DFT results

PBEsol run on MoS3TeW (space group R3m) finished: calculated widest gap near the Fermi level = 0.421 eV, calculated gap between filled and empty levels = 0.421 eV
SevenNet-l3i5 (machine-learned potential) run on GaInN2Sc4 (space group P-6m2) finished: elastic constant C44 = 57.01 GPa, Poisson's ratio (Hill average) = 0.296, longitudinal speed of sound in a polycrystal = 5.932 km/s, transverse speed of sound in a polycrystal = 3.193 km/s, elastic Debye temperature = 416.2 K
r2SCAN run on lithium metasilicate (Li2SiO3) (space group Cmc2_1), B at the Si position, site fraction 1/6 finished: substitution energy = 3.73 eV
HISS run on copper(I) dicyanamide (CuC2N3) (space group Cmcm), Ir at the Cu position, 25% Ir-doped (remark: doubtful) finished: net spin moment of the cell = 2 μB, largest spin moment on one atom = 1.010 μB